* Ta2SiB2 [P4/mbm]: GGA-PBE crystallographic density Dx 11.86 g cm⁻³, energy relative to competing phases 321 meV/atom, crystal binding energy relative to isolated atoms 7.03 eV/atom, N(EF) 0.62 per eV per atom
* Y3ThPSe5 [P21/m]: HSE calculated bandgap energy 0.54 eV